{"formula": "zinc-blende GaP", "case": "P-site Cl", "xc": "HSE06", "transition level above valence band (+2/0) [eV]": 1.54, "transition level below conduction band (+2/0) [eV]": 0.72}
{"formula": "diamond-cubic Ge", "case": "Ni interstitial, neutral", "xc": "HSE06 (partly with r2SCAN force constants) + T-matrix and Boltzmann transport", "remark": "the same calculation in r2SCAN missed its lab check; rough, as an atom is too loosely held to be harmonic", "lattice thermal conductivity at 300 K (1e17 defects/cm³) [W/(m K)]": 66.4, "lattice thermal conductivity at 300 K (1e18 defects/cm³) [W/(m K)]": 66.0, "lattice thermal conductivity at 300 K (1e19 defects/cm³) [W/(m K)]": 62.3, "lattice thermal conductivity at 300 K (1e20 defects/cm³) [W/(m K)]": 46.6, "lattice thermal conductivity at 300 K (1e21 defects/cm³) [W/(m K)]": 24.2}
{"formula": "otherwise H-covered 4H-SiC(0001)", "case": "reaction SiHCl3(g) → SiCl3* + H* (dissociative adsorption) at two neighbouring top atoms (bare Si and bare Si), 0.98 nm² cell", "xc": "r2SCAN+rVV10", "remark": "its electronic state is in doubt", "Bader charge of the reacting H atom at the transition state [e]": -0.64}
{"formula": "Ta_2 cluster on the clean GaN(10-10) surface", "case": "unreacted with the surface", "xc": "PBEsol", "remark": "the same calculation in r2SCAN+rVV10 missed its lab check; rests on an intact structure that is metastable against reacting with the surface", "energy of the heaped or upright form less the flat-lying form [eV]": 3.16}
{"formula": "gaseous CBrI2", "case": "name: bromodiiodomethyl radical", "xc": "ωB97M-V//ωB97X-D3(BJ)", "remark": "not checked against measurements", "vertical ionization energy [eV]": 7.69, "vertical electron affinity [eV]": 1.28, "adiabatic electron affinity [eV]": 2.35, "anion vertical detachment energy [eV]": 3.17}
{"formula": "bare GaSb(110)", "case": "surface Sb atom (bonded to 3 Ga; level with the surface's top heavy atom; one of 6 alike)", "xc": "HSE06 ΔSCF on r2SCAN+rVV10 geometries", "remark": "its calibration, in a metal, may not carry over; less sure, as electrons probably drifted into a level that the hole pulls down", "core-level Sb 3d5/2 binding energy (from the vacuum level, calibrated to one measured line) [eV]": 532.16}
{"formula": "bare amorphous InGaZnO4", "case": "surface Zn atom (bonded to 4 O; 1.6 Å below the adsorbate-free surface's top heavy atom) beside intact adsorbed SiH(NMe2)3, coverage 0.86 per nm²", "xc": "HSE06 ΔSCF on r2SCAN+rVV10 geometries", "remark": "its lab check passed, but had no case like this; one small patch, and a learned potential made the glass; at best metastable, as a reacted form is lower; a bond of the surface opens", "core-level Zn 2p3/2 binding-energy shift (relative to the substrate's own line) [eV]": 0.14}
{"formula": "AuBiPb₂S₃Te₂", "sg": "Pmmn, #59", "case": "r2SCAN structure, axes a < c < b", "xc": "LAK", "remark": "without dispersion, so weakly bound layers or chains may lie too far apart", "ballistic conductance per area (across the (001) plane) [×10¹⁵ S/m²]": 0.00409, "ballistic conductance per area (across the (100) plane) [×10¹⁵ S/m²]": 0.105, "ballistic conductance per area (across the (010) plane) [×10¹⁵ S/m²]": 0.0862, "ballistic conductance per area (across the (110) plane) [×10¹⁵ S/m²]": 0.109, "ballistic conductance per area (across the (101) plane) [×10¹⁵ S/m²]": 0.0966, "ballistic conductance per area (across the (011) plane) [×10¹⁵ S/m²]": 0.0526}